First-principles data

CuGaO<sub>2</sub> with Mg impurities at 10^20.6 cm⁻³, obtained under growth conditions of T = 570 °C, anion share 0.5 and Cu share 1 by VASP (PBEsol) -> log₁₀ of the hole density in cm⁻³ 19.19, log₁₀ of the charge carried by compensating defects in e per cm³ 13.22
hole-doped Br/Si<sub>4</sub>/H (p = 2×10¹³ cm⁻²) by VASP (PBE, rigid bands) -> Stark contribution to the band-gap shift 32 meV, capacitance equivalent thickness 1.51 nm